Calculated properties

DFT-r2SCAN predicts that TaNbAsP (Imm2) has a cell length a of 3.365 Å, a lattice parameter b of 3.413 Å, a c-axis length of 11.59 Å, a crystal density of 9.476 g/cm³ and an average nearest-neighbour interatomic distance of 2.558 Å. PET-OMat-S (machine-learned potential) predicts that P2S2Se (Immm) has a maximum zone-centre phonon frequency ω_max of the modelled cell of 360.6 cm^-1. SevenNet-l3i5 (machine-learned potential) predicts that Hf2Co (P-3m1) (cell parameters taken from Hf2Ru) has a frequency of the lowest Γ-point optical mode (negative values denote imaginary frequencies) of -59.17 cm^-1. DFT (LDA) gives Mg3SSeTe (Cm) a theoretical VBM–CBM gap of 1.76 eV.